Crystal	System	Method	Remark	Result
freestanding (101)-oriented tetragonal Hf0.5Zr0.5O2 (P42/nmc) thin film with a thickness of 6 cation layers	bare 1×2 slab, Hf and Zr on alternating cation planes, indices based on a 3.6 × 3.6 × 5.2 Å unit cell	r²SCAN+rVV10	not checked against measurements; the k-mesh can miss a band edge	EEA from the bulk CB edge on the high-vacuum-level side of the film 2.76 eV; electron affinity (EA) based on the bulk conduction band edge, on the side where the vacuum level is lower 2.72 eV
InP (space group F-43m) doped with 7.3×10²⁰ cm⁻³ Mg occupying 3.7% of the In sublattice	regular array of uncharged dopant atoms, r2SCAN+rVV10-optimized cell of the undoped host, spin-orbit effects omitted	LAK on r²SCAN geometries	not checked against measurements	depth of EF below the valence-band edge for rigid undoped-host bands with the same hole count 0.185 eV; rigid-band DOS at EF of the host at the same p-type carrier concentration 6e+21 per eV per cm³